| Compound | System | Method | Kinetic energy of W along the surface normal at t = 16.19 fs [eV] | Kinetic energy of W along the surface normal at t = 31.59 fs [eV] | Kinetic energy of W along the surface normal at t = 48.81 fs [eV] | Kinetic energy of W along the surface normal at t = 70.35 fs [eV] | Kinetic energy of W along the surface normal at t = 94.55 fs [eV] | Kinetic energy of W along the surface normal at t = 125.14 fs [eV] |
|---|---|---|---|---|---|---|---|---|
| pristine W(110) after an uptake of 10.6 H atoms nm⁻² | recoil ejection of W from the surface, W kicked along the outward surface normal with 11.64 eV, bonded by 10 W-W and 3 W-H bonds, 1.06 Å beneath the topmost atom, 0.85 nm² supercell, T = 0 K, single trajectory | r²SCAN molecular dynamics | 10.11 | 8.42 | 6.69 | 4.68 | 3.13 | 2.06 |